First-principles data

formula	symmetry	system	method	E_vac − EF [eV]
Ni2Zn2Ge	-	(10-10)-oriented film, roughly 14 angstroms thick, using the ordered phase's crystallographic axes, outermost nickel atoms replaced by palladium	r²SCAN	4.41
MgGa	P-6m2	(11-20) surface, 6.3 Å film	HSE06	3.46